Computed values

cobalt metastannate in R-3, No. 148 / GGA-PBE (remark: not the ground state; doubtful: so small a gap may close between the k-points) / computed band gap 0.1 eV